Crystal, System, Method, Remark, Result
underdense amorphous InGaZnO4 of density 5.24 g/cm³, "O atom (bonded to 1 In, 1 Ga and 1 Zn; 2.99 Å from the defect) at an O vacancy (charge +2; the missing O was bonded to 2 In, 1 Ga and 1 Zn; nearest metals Zn at 1.9 Å, Ga at 2.0 Å, In at 2.3 Å, In at 3.1 Å and In at 3.6 Å)", DFT (r2SCAN), such values missed their lab check; a learned potential made the glass; includes a lasting rearrangement of the glass, oxygen-17 quadrupolar coupling C_Q 5.34 MHz; electric-field-gradient (EFG) asymmetry η 0.75
"methylated a-SiO2 representing SiOCH, with surface densities of 2.8 nm⁻² for Si-CH3 and 1.4 nm⁻² for OH", "reaction O-H* + Ru(tmm)(CO)3 → O-Ru(CO)3(tmm·H)* (Ru(tmm)(CO)3 = tricarbonyl(trimethylenemethane)ruthenium) at a full inhibitor layer of butanoic acid (bound by nPrCOOH + OH* → C4H7O2* + H2O; 0.7 per nm²), 1.45 nm² cell, gas at 10 Pa", transition-state theory on optB88-vdW//r²SCAN+rVV10, "not checked against measurements; one patch of a glass that a learned potential made; the product can fall back, so it assumes a further step that takes 1 s; the slab may have a lower form; with estimated vibrations", "log₁₀ of the net reaction rate per surface site (s⁻¹) at 150 °C, side reactions ignored -25.9; log₁₀ of the net reaction rate per surface site (s⁻¹) at 250 °C, side reactions ignored -23.6; log₁₀ of the net reaction rate per surface site (s⁻¹) at 350 °C, side reactions ignored -22.0"